DFT results

According to r2SCAN, YRu2GeAs (space group I4mm) has an electronic density of states near the Fermi level (within about 0.2 eV) of 0.342 states/eV per atom.

At the LDA level, GaAlAsBi (space group P3m1) (with the lattice vectors of GaAlAsSb) shows an electronic density of states near the Fermi level (within about 0.2 eV) of 0.045 states/eV per atom.